gas-phase reaction TeHF → TeH + F by PBE0-D3(BJ) -> Te-F bond distance to the departing ligand in the reactant complex 1.909 Å, total Wiberg-Mayer bond order to the leaving ligand 0.68, relaxed bond force constant k_relaxed for the bond that dissociates 380 N/m, net Bader charge on the leaving group in the reactant -0.67 e, electronic dissociation energy to unrelaxed fragments 351 kJ/mol